Task: estimate the PBE0-D3(BJ)//ωB97X-D3(BJ) result for the gas-phase dissociative electron attachment e⁻ + ZrCpH → ZrCp⁻ + H (remark: not checked against measurements).
Answer: thermochemical onset at 0 K 2.38 eV

Task: estimate the ωB97M-V//ωB97X-D3(BJ) result for the gas-phase dissociative ionization e⁻ + InMe2(OtBu) → InMe2 + OtBu⁺ (rearranged) + 2 e⁻ (remark: not checked against measurements).
Answer: thermochemical onset at 0 K 9.31 eV